At the DFT (PBEsol) level, the band of the O-H stretch of weakly hydrogen-bonded OH bonded to Mo and Si (one mode per cell) at the reacting site after the step O-MoOCl3* + H → O-MoOCl2* + HCl (earlier: MoOCl4 binds at O-H and loses Cl as HCl) on α-cristobalite SiO2(101) with 4.9 single silanols per nm² (1.6 nm² cell) (remark: such values missed their lab check in r2SCAN+rVV10; the product may have lower forms) shows a harmonic normal-mode frequency of 3432 1/cm.